Calculated properties

LDA run on Li8Cd4SnPd3 (Pm-3m) (remark: doubtful: it includes the strain energy of another functional's geometry) finished: mixing energy relative to Li2CdPd and Li2CdSn in the Fm-3m structure = 13.04 meV per atom